{"compound": "reaction HfH(cyclo[CCHCHCHCH])Cp(NH)* → HfH(cyclo[CCHCHCHCH])(Cp)* + NH* on Hf/N-terminated HfN(100)", "method": "optB88-vdW//rev-vdW-DF2", "remark": "the same calculation in rev-vdW-DF2 missed its lab check", "intrinsic activation energy of the surface step, from the adsorbed reactant [eV]": 1.61}
{"compound": "HfO2", "space_group": "Pca2_1", "system": "Zr at the Hf position adjacent to Si at the Hf position (ZrHf–SiHf), charge -1, spin 1/2, about C1 symmetry, nucleus: O with 1 Si at 1.71 Å and 2 Hf at 2.11 to 2.23 Å, 1.71 Å from the atom with the most spin", "method": "HSE06 hybrid DFT", "remark": "the electron may be partly the host's own", "isotropic ¹⁷O hyperfine constant A_iso [MHz]": -52.7, "¹⁷O anisotropic HFCC A_aniso (A∥ = A_iso + 2A_aniso) [MHz]": -7.72, "¹⁷O quadrupole coupling constant [MHz]": 3.30, "quadrupole asymmetry parameter": 0.85, "spin density integrated over the atom's Voronoi cell [electrons]": 0.049, "PAW-sphere s spin population of the atom [electrons]": 0.006}
{"compound": "SiHMe3 adsorbed on bare bixbyite Y2O3(111)", "system": "associative (non-dissociative) adsorption at 0.52 nm⁻²", "method": "RPBE-D3//r2SCAN+rVV10", "remark": "not checked against measurements; at best metastable, as a reacted form is lower in r2SCAN+rVV10", "binding energy to the surface (negative if bound) [eV]": -0.82}
{"compound": "RuSi", "space_group": "Pm-3m", "system": "Au migration by the vacancy mechanism, on Ru's site, paired with a vacancy of Ru", "method": "optB86b-vdW on r2SCAN geometries", "remark": "not checked against measurements; an upper bound; activation energies built on it missed their lab check", "migration barrier in all three dimensions [eV]": 3.70, "highest saddle-point energy for solute jumps, relative to the most stable solute–vacancy pair [eV]": 1.92}
{"compound": "beta-Ga2O3", "space_group": "C2/m", "system": "Cl on O's site next to Zn on Ga's site, charge +1, spin 1/2, on the Ga site with 4 O at a mean 1.84 Å and the O site with 3 Ga at a mean 1.91 Å, about C1 symmetry, nucleus: Ga with 4 O at 1.82 to 1.90 Å, 1.9 Å from the atom with the most spin", "method": "PBEsol on HSE06 geometries", "remark": "the isotropic part lacks core polarization", "A_iso(⁶⁹Ga) [MHz]": -45.8, "anisotropic part (A∥ − a_iso)/2 of the ⁶⁹Ga hyperfine interaction [MHz]": -1.19}
{"compound": "bare hexagonal La2O3(0001)", "system": "ordered monolayer of the phosphonic acid C6H7O3P (R-PO(OH)2 → RPO3H* + H*, R = phenyl, H* on a surface anion)", "method": "rev-vdW-DF2", "remark": "not checked against measurements; a small difference, which magnifies errors; at one density or more, protons moved, so the layer isn't quite the equation's product; at one density or more, includes a rearrangement of the surface", "reaction energy per additional molecule as coverage goes from 2.99 to 3.74 nm⁻² (negative if favourable) [eV]": -3.6, "reaction energy per additional molecule as coverage goes from 3.74 to 4.99 nm⁻² (negative if favourable) [eV]": 0.0}
{"compound": "aqueous cleavage of the Si-O bond of Si-OH at a corner of the cube Si8O12, whose other corners bear H (a cluster model of SiO2) by H3PO4", "system": "explicit solvation by 3 further H2O, 1 mol dm⁻³ etchant, by an associative mechanism", "method": "r2SCAN-D4/SMD//B3LYP-D4", "remark": "this method missed its lab check; the change with temperature is unreliable; a structure keeps a stray imaginary mode; the vibrations don't confirm a saddle", "per-bond log10 TST rate (rate in s⁻¹) for 1 M etchant at T = 80 °C": 0.5, "per-bond log10 TST rate (rate in s⁻¹) for 1 M etchant at T = 160 °C": 0.6}
{"compound": "Ga_Si defect near the interface of SiO2 with the polar faces of Al0.25Ga0.75N", "system": "6.0 Å into a-SiO2 from interface 1, where SiO2 meets the metal-polar (0001) face of Al0.25Ga0.75N, site with 4 bonds to O", "method": "HISS", "remark": "one site in one model; includes a wider rearrangement of the stack; the same calculation in HSE06 missed its lab check", "E_t − E_v (0/-1), Al0.25Ga0.75N [eV]": 1.00}
{"compound": "IrO2", "space_group": "P4_2/mnm", "system": "Os dissolved, chemical-potential range limited by precipitation of the pure elements or by vacancies forming spontaneously, without other compounds as competing phases", "method": "PBEsol on r2SCAN geometries", "remark": "the same calculation in r2SCAN missed its lab check", "Q (V_Ir mechanism, equilibrium, Ir-rich, from the most stable site) [eV]": 7.64, "equilibrium activation energy for diffusion by the Ir vacancy mechanism, relative to its most stable site (O-rich limit) [eV]": 4.98}
{"compound": "adsorbate-free (0001) surface of the α polymorph of Al2O3", "system": "band of the Al-O stretch of O bonded to two Al and Hf (one mode per cell) at the reacting site after the step HfCl4 → HfCl3* + Cl*, 1.4 nm² surface cell", "method": "rev-vdW-DF2", "remark": "other bonds also changed, which the equation doesn't show; the product may have lower forms", "average length of the bonds undergoing the stretching vibration [Å]": 1.792}
{"compound": "wurtzite GaN", "space_group": "P63mc", "system": "Mg on Ga's site next to Mn on Ga's site, in its lowest form at each charge", "method": "r2SCAN meta-GGA", "remark": "not checked against measurements", "defect relaxation volume for q = 0 [Å3]": 2.1, "strain derivative of the formation energy in charge state 0 under tensile biaxial strain in the (001) plane [meV/%]": -90, "lowest slope of formation energy vs. tensile strain among defect orientations, uniaxial stress along [100], charge 0 [meV/%]": -68, "strain sensitivity of the defect formation energy under [100] uniaxial tensile stress, signed maximum over orientations (q = 0) [meV/%]": -12}
{"compound": "charge-neutral 180° DW in monolayer SnS-type SiSe", "system": "wall started between rows of atoms, periodic cell of 10 unit cells holding two walls", "method": "DFT-LDA", "remark": "not checked against measurements; the walls overlap; the wall may be at a saddle, and functionals differ widely", "maximum polar displacement between domain walls normalized to the single-domain value": 0.88}
{"compound": "O vacancy near the amorphous Al2O3/β-Ga2O3(-201) interface", "system": "β-Ga2O3, d = 3.3 Å from interface 1", "method": "HSE06 hybrid DFT", "remark": "one site in one model; shallow levels aren't counted", "most stable charge state q with Fermi level at the valence-band maximum of β-Ga2O3 [e]": 2, "favored defect charge state with the Fermi level at E_C of β-Ga2O3 [e]": 0.00}
{"compound": "a-Ga-Zn-O (cation ratio Ga:Zn = 2:1)", "system": "O atom (bonded to 3 Ga at 1.87 to 1.89 Å), pristine, quenched model 6", "method": "LAK on r2SCAN geometries", "remark": "such values missed their lab check; a learned potential made the glass", "¹⁷O QCC (C_Q) [MHz]": 5.27}
{"compound": "unmodified RuAl (110) surface", "system": "ordered monolayer of the sulfonic acid C6H6O3S (R-SO3H → RSO3* + ½ H2, R = phenyl), 3.99 molecules per square nanometre, with 2 in the computational cell", "method": "rev-vdW-DF2", "remark": "this kind of calculation missed its lab check; r2SCAN+rVV10's magnetism here may be an artefact; such changes were mostly too negative", "overlayer-induced change in work function ΔW [eV]": -2.46}
{"compound": "C", "space_group": "Fd-3m", "system": "Be on C's site next to a vacancy of C, net spin 0 μB at charge 0 and 1 μB at charge -1", "method": "HISS", "remark": "such values missed their lab check", "vertical emission energy for radiative capture of an electron by the defect in charge state 0 [eV]": 3.48, "vertical optical transition energy for electron ionization at q = -1 [eV]": 4.21, "vertical emission energy for radiative capture of a hole by the defect in charge state -1 [eV]": 1.81, "vertical photoionization energy for hole emission from charge state 0 [eV]": 2.54}
{"compound": "a-Ga-Zn-O (cation ratio Ga:Zn = 1:1)", "system": "random O atom, free of defects", "method": "r2SCAN with half a core hole", "remark": "such values missed their lab check; a learned potential made the glass", "mean O K-edge absorption onset over the 5 sites bonded to 3 Ga (cross-section threshold 0.25 Mb, 1 eV broadening, calibrated to the measured ZnO peak) [eV]": 532.89, "mean E_onset at the O K edge (12 sites bonded to 1 Ga + 2 Zn, threshold 0.25 Mb, broadening 1 eV, calibrated to expt. ZnO peak) [eV]": 532.18, "mean E_onset at the O K edge (12 sites bonded to 1 Ga + 3 Zn, threshold 0.25 Mb, broadening 1 eV, calibrated to expt. ZnO peak) [eV]": 532.42, "E_centroid (O K-edge XAS, 528–548 eV, 1 eV broadening, calibrated to expt. ZnO peak, avg. of 64 sites) [eV]": 539.09, "center of gravity of the O K-edge absorption spectrum between 528 and 548 eV (broadened by 1 eV, calibrated against the measured peak of ZnO, lowest of 64 sites) [eV]": 538.48, "center of gravity of the O K-edge absorption spectrum between 528 and 548 eV (broadened by 1 eV, calibrated against the measured peak of ZnO, highest of 64 sites) [eV]": 539.66}
{"compound": "low quartz (SiO2)", "system": "O vacancy adjacent to Zr at the Si position (VO–ZrSi), total magnetic moment 1 μB for q = +1 and 0 μB for q = 0", "method": "r2SCAN meta-GGA", "remark": "one charge is never the lowest (negative U); this method missed its lab check", "ε(1+/0) − E_v [eV]": 1.97, "E_c − ε(1+/0) [eV]": 4.64}
{"compound": "bare Mo(110)", "system": "surface Mo atom (bonded to 10 Mo, and to O of the adsorbate; level with the adsorbate-free surface's top heavy atom; one of 2 alike) beside reacted SO2 (split into 2 × O (on Mo) and S (on Mo)), coverage 0.89 per nm²", "method": "r2SCAN ΔSCF on r2SCAN+rVV10 geometries", "remark": "other products may be lower", "binding energy of the Mo 3d5/2 photoemission line (zero at the Fermi level, calibrated using one measured line) [eV]": 227.87, "binding energy offset of the molybdenum 3d5/2 photoemission peak from the substrate's own peak [eV]": -0.02, "Mo 3d5/2 BE shift from the substrate line (initial-state part only) [eV]": 0.06, "final-state (screening) contribution to the Mo 3d5/2 binding energy shift from the substrate line [eV]": -0.08}
{"compound": "Si–O bond cleavage in Si(OH)2F-OSiH3 (a cluster model of SiO2) by HF2⁻ in aqueous solution", "system": "explicit solvation by 2 further H2O, 1 mol dm⁻³ etchant, by an associative mechanism", "method": "r2SCAN-D4/SMD//B3LYP-D4", "remark": "this method missed its lab check; in ωB97M-V/SMD it lies below a neighboring minimum, so is no barrier from that side; the vibrations don't confirm a saddle", "Gibbs free energy of the second transition state (H transfer) relative to the separated reactants at 25 °C [kJ mol⁻¹]": 14.4}
{"compound": "a Si vacancy near the interface of SiO2 on Si(001) (model 3)", "system": "4.9 Å into the Si from interface 1, at a site bonded to 4 Si", "method": "HISS", "remark": "one site in one model; a nearby site is lower; a lower state of another sort isn't counted; the same calculation in HSE06 missed its lab check", "-1/-2 CTL with respect to the VBM of Si [eV]": 1.16}
{"compound": "symmetric Σ9 (221)[1-10] tilt boundary with Ti-for-Ni substitution in NiAl (CsCl prototype)", "system": "GB solute coverage = 4.06 atoms nm⁻²", "method": "r2SCAN meta-GGA", "remark": "a lower structure may exist", "minimum Ti-Ni distance [Å]": 2.52, "minimum Ti-Al distance [Å]": 2.61, "q_Bader(Ti solute) [e]": 1.04, "expansion normal to the boundary relative to the clean boundary [Å]": 0.26}
{"compound": "a-InGaZnO (In:Ga:Zn = 4:1:1)", "system": "In atom (bonded to 6 O; 3.73 Å from the defect) at an O vacancy with one H 3.5 Å away (charge -1; as H on metal; the missing O was bonded to 2 In and 1 Ga; the metals nearest to the vacant site are In at 1.7 Å, In at 1.8 Å, In at 2.1 Å, In at 3.0 Å and In at 3.6 Å)", "method": "r2SCAN meta-GGA", "remark": "not checked against measurements; a learned potential made the glass; it may ionize in a larger cell; metals trap two of the electrons, and in HSE06 such forms are almost never as stable as charge +1; without the cell's charged background, about 0.2 eV higher per unit of positive charge; with the core hole its sign may differ", "initial-state In 1s binding energy relative to the average for indium in the defect-free film [eV]": -0.16, "ΔE_B(In 1s, initial state) with respect to the same site in the defect-free cell [eV]": 0.07}
{"compound": "(001)-(2×1) surface of Ge, clean away from the reaction site", "system": "reaction CH2* → CH* + H* (decomposition of an adsorbed fragment; the group's H moves to a surface Ge atom that is bonded to its site) bridging neighbouring atoms of two dimers in one row (Ge and Ge), 2.56 nm² supercell", "method": "RPBE//r2SCAN+rVV10", "remark": "not checked against measurements; other bonds change too; the surface rearranged as it relaxed", "ΔE_rxn [eV]": 0.71}